| Formula | System | Theory | Remark | Saturation coverage (until sites run out or further molecules gain over 0.5 eV less than the first) [molecules per nm²] |
|---|---|---|---|---|
| methylated amorphous SiO2 (a model of SiOCH), with 2.8 Si-CH3 and 1.4 OH per nm² | inhibitor layer of tris(dimethylamino)(methyl)silane (bound by SiMe(NMe2)3 + H* → SiC5H15N2* + C2H7N), 1.45 nm² cell | ωB97M-V//r2SCAN+rVV10 | r2SCAN+rVV10 missed its lab check on layers' densities and losses; another form might fill its gaps; one patch of a glass that a learned potential made; the slab may have a lower form | 0.7 |